First-principles data

Calculations on LiSc3S4 (Cmmm) with r²SCAN yield a r2SCAN square-wire resistivity ρ (w = 8 nm, T = 300 K) of 41.1 uOhm cm. Calculations on AcIr3Ga2 (P6/mmm) with r²SCAN yield a r2SCAN square-wire resistivity ρ (w = 8 nm, T = 300 K) of 11.0 uOhm cm. With r²SCAN, we obtain for Hf2ZrC2 (C2/m) a r2SCAN square-wire resistivity ρ (w = 8 nm, T = 300 K) of 34.0 uOhm cm. Calculations on V3GaC (Cmcm) with r²SCAN yield a r2SCAN square-wire resistivity ρ (w = 8 nm, T = 300 K) of 70.3 uOhm cm. With r²SCAN, we obtain for Y3Ge5 (Fdd2) a r2SCAN square-wire resistivity ρ (w = 8 nm, T = 300 K) of 84.5 uOhm cm. With r²SCAN, we obtain for ordered Hf0.5Zr0.5N (R-3m) a r2SCAN square-wire resistivity ρ (w = 8 nm, T = 300 K) of 26.4 uOhm cm. With r²SCAN, we obtain for Hf3NbC2N2 (R-3m) a r2SCAN square-wire resistivity ρ (w = 8 nm, T = 300 K) of 30.5 uOhm cm. With r²SCAN, we obtain for BaRh2Ga2 (I4/mmm) a r2SCAN square-wire resistivity ρ (w = 8 nm, T = 300 K) of 59.8 uOhm cm.